First-principles data

| compound | space group | case | theory | remark | result |
|---|---|---|---|---|---|
| Ni₂Si | Pnma | Cu solute, chemical potentials bounded by the elemental phases or spontaneous vacancy formation, competing compounds not considered | RPBE on r2SCAN geometries | not checked against measurements | equilibrium activation energy of diffusion as an interstitial, from its most stable site (Ni-rich) 4.03 eV; equilibrium activation energy of diffusion as an interstitial, from its most stable site (Si-rich) 3.75 eV |
| HfN | Fm-3m | dissolved In, rich limits set by the pure elements or spontaneous vacancies, ignoring other compounds | PBEsol on r2SCAN geometries | not checked against measurements | equilibrium activation energy of diffusion as an interstitial, from its most stable site (Hf-rich) 11.23 eV; equilibrium activation energy of diffusion as an interstitial, from its most stable site (N-rich) 13.13 eV |
| Ta₂N | P-31m | Os solute, chemical potentials bounded by the elemental phases or spontaneous vacancy formation, competing compounds not considered | r2SCAN | not checked against measurements | equilibrium activation energy of diffusion as an interstitial, from its most stable site (Ta-rich) 5.59 eV; equilibrium activation energy of diffusion as an interstitial, from its most stable site (N-rich) 7.13 eV |
| NbN | P-6m2 | In solute, chemical potentials bounded by the elemental phases or spontaneous vacancy formation, competing compounds not considered | PBEsol on r2SCAN geometries | not checked against measurements | equilibrium activation energy of diffusion as an interstitial, from its most stable site (Nb-rich) 11.70 eV; equilibrium activation energy of diffusion as an interstitial, from its most stable site (N-rich) 14.36 eV |
| TaN | P-62m | dissolved Os, rich limits set by the pure elements or spontaneous vacancies, ignoring other compounds | r2SCAN | not checked against measurements; may not be converged with the cell's size; this route is in doubt | equilibrium activation energy of diffusion as an interstitial, from its most stable site (Ta-rich) 7.50 eV; equilibrium activation energy of diffusion as an interstitial, from its most stable site (N-rich) 10.20 eV |
| ZrN | Fm-3m | Ge solute, chemical potentials bounded by the elemental phases or spontaneous vacancy formation, competing compounds not considered | RPBE on r2SCAN geometries | not checked against measurements | equilibrium activation energy of diffusion as an interstitial, from its most stable site (Zr-rich) 8.03 eV; equilibrium activation energy of diffusion as an interstitial, from its most stable site (N-rich) 8.14 eV |
| WSi₂ | I4/mmm | Be solute, chemical potentials bounded by the elemental phases or spontaneous vacancy formation, competing compounds not considered | r2SCAN | not checked against measurements; may not be converged with the cell's size; this route is in doubt | equilibrium activation energy of diffusion as an interstitial, from its most stable site (W-rich) 5.75 eV; equilibrium activation energy of diffusion as an interstitial, from its most stable site (Si-rich) 5.28 eV |
| NiSi | Pnma | Rh solute, chemical potentials bounded by the elemental phases or spontaneous vacancy formation, competing compounds not considered | PBEsol on r2SCAN geometries | not checked against measurements | equilibrium activation energy of diffusion as an interstitial, from its most stable site (Ni-rich) 3.48 eV; equilibrium activation energy of diffusion as an interstitial, from its most stable site (Si-rich) 4.66 eV |